First-principles data

| Crystal | Symmetry | Case | Theory | Remark | Result |
|---|---|---|---|---|---|
| Ge-doped t-ZrO2 (P42/nmc, 6.25% Ge on cation sites) | - | polar-phase (111) in-plane lattice, ε∥ = -2%, this phase in its lowest-energy epitaxial orientation, single quasirandom Zr30Ge2O64 supercell | r2SCAN+rVV10 | - | effective coordination number of germanium 4.0; average bond length lav of Ge 1.786 Å; effective coordination number of zirconium 6.5; average bond length lav of Zr 2.138 Å; effective coordination number of oxygen 3.0; average bond length lav of O 2.100 Å |
| the reaction CH3CHCHC* → CH2CHCHC* + H* on Si-terminated CoSi2(111) | - | - | harmonic transition-state theory on rev-vdW-DF2 | this method missed its lab check on barriers | lg(k_fwd/s⁻¹) at 200 °C 2.1; lg(k_fwd/s⁻¹) at 300 °C 4.1; lg(k_fwd/s⁻¹) at 400 °C 5.5; log10 of the reverse rate coefficient in s⁻¹ per surface site at 300 °C, for unit coverages of the reacting species 6.1 |
| Ru(0001) (clean surface) | - | bis(ethylcyclopentadienyl)ruthenium adsorbed on a full inhibitor layer of HCOOH (bound by HCOOH → CHO2* + ½ H2; 7.6 per nm²), simulation cell cross-section 1.57 nm² | transition-state theory on optB88-vdW//r2SCAN+rVV10 | not checked against measurements; with estimated vibrations | Arrhenius activation energy Ea,des for desorption of the intact molecule, T = 250 °C 0.93 eV; log10 of the molecular desorption rate constant in s⁻¹ at 150 °C 7.1; log10 of the molecular desorption rate constant in s⁻¹ at 250 °C 9.3; log10 of the molecular desorption rate constant in s⁻¹ at 350 °C 10.7 |
| amorphous Si40O70 (SiOₓ, x = 1.75) | - | reaction Si-O + HF → Si-F + H-O of one molecule with one Si-O bond, one bond selected for low ETS, r = 1.63 Å, CN(attacked Si) = 4 O, CN(leaving O) = 2 Si, θ(Si–O–Si) = 119° | r2SCAN on r2SCAN+rVV10 geometries | barely checked against measurements; the glass is a bond-switching model; probably about 0.2 eV too low, to judge by coupled cluster on molecules; the attacked bond doesn't fully break | barrier height ΔE‡ relative to the infinitely separated molecule and glass 0.56 eV; energy barrier relative to the most stable pre-reaction complex at the bond 0.79 eV |
| gas-phase reaction B(iPr)3 → BH(iPr)2 + propene | - | - | CCSD(T)//PBE0-D3(BJ) | not checked against measurements | 298 K reaction enthalpy 118.7 kJ/mol |
| wurtzite GaN | P63mc | F on N's site next to interstitial H, in its lowest form at each charge | HSE06 | not checked against measurements | lowest eigenvalue of the elastic dipole tensor in charge state +1, with the Fermi level at the VBM (positive for lattice expansion) 7.3 eV; P2 (principal elastic dipole components ordered P1 ≤ P2 ≤ P3, positive = expansive), q = +1, EF = E_VBM 10.2 eV; largest principal value of the elastic dipole tensor in charge state +1 with the Fermi level at the VBM (positive for lattice expansion) 17.0 eV |
| the gas-phase dissociative ionization e⁻ + BeCl → Be⁺ + Cl + 2 e⁻ | - | - | PBE0-D3(BJ)//ωB97X-D3(BJ) | not checked against measurements | 0 K thermochemical limit for the reaction 13.12 eV |
| hydroxylated m-ZrO2(-111), bridging OH coverage 4.5 nm⁻² | - | reaction C4H12NSi* + H2 → C4H13NSi + H* at a full inhibitor layer of bis(dimethylamino)dimethylsilane (bound by SiMe2(NMe2)2 + H* → SiC4H12N* + C2H7N; 2.3 per nm²), simulation cell cross-section 1.33 nm² | r2SCAN+rVV10 | - | minimum possible magnitude of the transition state's imaginary frequency 449 cm-1; ZPE contribution to the energy of the transition state measured from the separated reactants 0.14 eV |
| splitting of surface-bound NO into adsorbed nitrogen and oxygen atoms on Al/Ni-terminated NiAl(110) | - | - | harmonic transition-state theory on optB88-vdW//rev-vdW-DF2 | the same calculation in rev-vdW-DF2 missed its lab check on barriers | lg(k_fwd/s⁻¹) at 200 °C 10.9; lg(k_fwd/s⁻¹) at 300 °C 11.2; lg(k_fwd/s⁻¹) at 400 °C 11.5; log10 of the reverse rate coefficient in s⁻¹ per surface site at 300 °C, for unit coverages of the reacting species -11.8 |
| Nb-doped monoclinic Hf0.5Zr0.5O2 (P21/c) with 12.5% of cation sites doped and charge-compensating cation vacancies on 3.12% of cation sites | - | cell and ions relaxed to zero stress, single Zr14Hf13Nb4O64 SQS cell | r2SCAN+rVV10 | - | lattice parameter β of the monoclinic cell 99.3 deg; volume per cation site 34.28 Å³ |
| gas-phase ion-pair formation e⁻ + Ti(CF3)(OMe)3 → Ti(OMe)3⁺ + CF3⁻ + e⁻ | - | - | ωB97M-V//ωB97X-D3(BJ) | not checked against measurements | 0 K thermochemical limit for the reaction 7.51 eV |
| α-quartz SiO2(10-10) with 7.6 vicinal silanols per nm² | - | recoil ejection of OH from the surface, T = 0 K, supercell area 1.31 nm², one trajectory following a 7.778 eV outward normal recoil of the whole OH species, with its O atom 0.01 Å deeper than the topmost atom and 1 O–Si bond to the surface | r2SCAN molecular dynamics | - | max. OH restoring force 4.73 eV/Å; OH rise at max. force 0.53 Å; OH exit angle relative to the normal as it clears the surface 30 deg; translational kinetic energy of OH parallel to the surface at the moment of escape 0.21 eV; ro-vibrational KE of OH upon detachment from the surface 0.01 eV; Ek(slab) when the OH gets clear of the surface 0.27 eV |
| monoclinic HfO2 | P21/c, #14 | oxygen-oxygen pair (O_i–O_i), charge -2, atom: Hf with 9 O at 2.06 to 2.74 Å, 2.1 Å from the defect | PBEsol ΔSCF on r2SCAN geometries | such values missed their lab check, which had only other elements; the frozen core may make Hf's shifts 10 to 20% too large | Hf 4f BE shift vs. pristine crystal -0.64 eV |
| non-crystalline In–Ga–Zn oxide with [In]:[Ga]:[Zn] = 2:1:1 | - | O atom (bonded to 2 In and 1 Ga; 3.38 Å from the defect) at interstitial H (charge +1; as a hydroxyl; nearest metals In at 2.6 Å, In at 2.8 Å, In at 2.8 Å, In at 3.0 Å and Ga at 3.1 Å) | r²SCAN | such values missed their lab check; a learned potential made the glass | NQCC C_Q for ¹⁷O 5.74 MHz; electric field gradient asymmetry parameter 0.50 |
| CH2CHCC_ad → CHCHCC_ad + H_ad on PtSi (011) (Si-terminated, axes b < a < c) | - | - | harmonic transition-state theory on r2SCAN+rVV10//rev-vdW-DF2 | the same calculation in rev-vdW-DF2 missed its lab check on barriers; the surface itself rearranges | lg(k_fwd/s⁻¹) at 200 °C 3.1; lg(k_fwd/s⁻¹) at 300 °C 5.0; lg(k_fwd/s⁻¹) at 400 °C 6.3 |
| dimerized Si(100) (2×1) carrying 6.8 F atoms/nm² on former H sites of an adlayer of one H per dimer atom | - | recoil ejection of SiF from the surface, entire SiF fragment knocked perpendicularly away from the surface, initially held by 3 Si–Si bonds with its Si atom 1.51 Å lower than the highest atom, lateral cell area 1.18 nm², 0 K | RPBE on r2SCAN geometries | the same calculation in r2SCAN missed its lab check on differences between elements' cohesive energies | unrelaxed removal energy of neutral SiF (all atoms fixed) 5.46 eV |
| gas-phase dissociation Fe(dmbd) → Fe + dmbd | - | dmbd: 2,3-dimethylbutadiene | B2GP-PLYP-D3(BJ)//ωB97X-D3(BJ) | not checked against measurements | bond cleavage energy at 0 K 0.57 eV |
| pristine am-InGaZnO4 surface | - | N atom (bonded to 2 C and Zr, and to Zn of the surface) of intact adsorbed ZrCp(NMe2)3, adsorption density 0.86 nm⁻² | r2SCAN ΔSCF on r2SCAN+rVV10 geometries | its lab check passed, but had no case like this; one small patch, and a learned potential made the glass; at best metastable, as a reacted form is lower | N 1s XPS binding energy referred to the vacuum level of the surface before adsorption and calibrated to a single measured peak 404.22 eV |
| SrTiO3 perovskite | - | (110) film clamped to the lattice of SrRuO3, space group Cc, pseudocubic axes a ≤ b | PBEsol | not checked against measurements; functionals disagree on how polar it is; the cell is polar, so this may be a frozen ferroelectric's response; omits the quantum motion that keeps real SrTiO3 non-polar | P_ionic from formal oxidation states 14.3 μC cm⁻² |
| Al2O3 on Si(001) with an interfacial SiO2 layer | - | model's only Al atom bonded to six O in the amorphous Al2O3 in a stack | PBEsol on HSE06 geometries | atoms' shifts narrowly missed their lab check; one small model of the interface; the frozen core made Al's shifts 12% off in test molecules | Al 2p initial-state CLS with respect to the average line position in the a-Al2O3 interior 0.30 eV |
| non-crystalline In–Ga–Zn oxide with [In]:[Ga]:[Zn] = 4:2:3 | - | O atom (bonded to 2 In and 1 Ga; 3.14 Å from the defect) at an O vacancy holding one H (charge -1; as H on metal; the missing O was bonded to 1 In, 1 Ga and 2 Zn; nearest metals Zn at 1.6 Å, In at 2.0 Å, In at 2.2 Å, Zn at 2.3 Å and Ga at 3.0 Å) | LAK on r2SCAN geometries | such values missed their lab check; a learned potential made the glass; it may ionize in a larger cell; metals trap two of the electrons, and in HSE06 such forms are almost never as stable as charge +1 | NQCC C_Q for ¹⁷O 5.37 MHz |
| P(CH3)2 on Al-terminated θ-CuAl2(001) | - | - | r2SCAN+rVV10//rev-vdW-DF2 | the same calculation in rev-vdW-DF2 missed its lab check | formation energy relative to CH4(g), PH3(g) and H2(g) -0.18 eV |
| RhSn2 | Cmce | r2SCAN structure, axes b < c < a | HSE06 + Boltzmann transport with a constant mean free path | not checked against measurements | orbital magnetoresistance with the field perpendicular to the current (three-axis average, field × mean free path = 100 T nm) 4.1 %; orbital magnetoresistance with the field perpendicular to the current (three-axis average, field × mean free path = 1000 T nm) 110 %; three-axis-averaged longitudinal orbital magnetoresistance at Bλ = 100 T·nm 2.2 %; three-axis-averaged longitudinal orbital magnetoresistance at Bλ = 1000 T·nm 30 % |
| reaction MoF5* + SiH3* → MoF4* + SiH3F* on Si-terminated hexagonal MoSi2(10-11) | - | - | rev-vdW-DF2 | this method missed its lab check; the surface itself rearranges; the barrier may be too low, as DFT didn't follow the whole path | ETS − EIS, with the reactants adsorbed separately as the initial state 1.02 eV |
| surface reaction SiH3SiH2SiH2_ads → SiH3SiH2_ads + SiH2_ads on tetragonal WSi2(112), Si termination | - | - | rev-vdW-DF2 | this method missed its lab check | activation energy from the adsorbed reactant 0.67 eV |
| zinc-blende SiGe | F-43m | vacancy of Ge, an ordered alloy, charge -2, spin 1, about D2d symmetry, nucleus: Ge with 4 Si at 2.40 to 2.42 Å, 6.37 Å from the atom with the most spin, mean of 4 alike | HSE06 | a lower, rearranged state exists; the state is in doubt; the isotropic part lacks core polarization | ⁷³Ge principal hyperfine coupling constant of smallest magnitude -1.58 MHz; germanium-73 hyperfine tensor eigenvalue with the middle absolute value -1.64 MHz; ⁷³Ge A-tensor eigenvalue of largest magnitude -2.95 MHz |
| La–Gd co-doped polar o-phase ZrO2 (Pca2_1) with La on 3.12% and Gd on 3.12% of cation sites, compensated by vacancies on 1.56% of O sites | - | no applied stress, one quasirandom Zr30LaGdO63 supercell, single-domain homogeneous reversal by way of the T phase (P4_2/nmc) | r2SCAN+rVV10 | this method missed its lab check; real films switch at far lower fields | intrinsic coercive field from max. dE/dP along the path, forward switching 8.0 MV/cm; intrinsic Ec from the steepest slope of the path (backward) 4.9 MV/cm |
| reaction Ru(Me-amd)2(CO)* → Ru(Me-amd)2* + CO* on Al-terminated RuAl(100) | - | Me-amd: N,N'-dimethylacetamidinate | rev-vdW-DF2 | this method missed its lab check | activation energy from the adsorbed reactant 1.79 eV |
| hydroxylated rutile SnO2(110), with 4.7 terminal OH and 4.7 bridging OH per nm², after replacing 4.7 OH per nm² by F | - | removal of one surface atom as SnF4(g), 1.29 nm^2 surface supercell | rev-vdW-DF2//r2SCAN+rVV10 | not checked against measurements; an upper bound; sensitive to the slab's thickness | energy required for removal at the least strongly held site found, any ligands being taken from the surface 7.57 eV |
| hydroxylated α-Al2O3(0001), with 15.3 bridging OH per nm² | - | band of the Mo-O stretch of O bonded to Al and Mo (mixed with the bend of OH bonded to two Al; one mode per cell) at the reacting site after the step O-H* + MoCl5 → O-MoCl4* + HCl, 1.4 nm² cell | rev-vdW-DF2 | not checked against measurements; the product may have lower forms | infrared band strength per cell for out-of-plane polarisation 110 km/mol |
| Ir(111)-(2×2) with 0.25 ML of O in fcc sites | - | surface O atom (bonded to 3 Ir, and to Al of the adsorbate; 0.1 Å above the adsorbate-free surface's top heavy atom) beside intact adsorbed AlCl3, adsorption density 0.98 nm⁻² | RPBE ΔSCF on r2SCAN+rVV10 geometries | its lab check passed, but had no case like this | O 1s binding energy (referenced to the Fermi level, calibrated to one measured line) 530.63 eV |
| Cu(111) (clean surface) | - | (cyclopentadienyl)tris(dimethylamido)hafnium adsorbed on a full inhibitor layer of pivalic acid (bound by tBuCOOH → C5H9O2* + ½ H2; 3.4 per nm²), simulation cell cross-section 1.48 nm² | r2SCAN+rVV10 | not checked against measurements | E_ads of the molecule (negative = bound) -0.62 eV |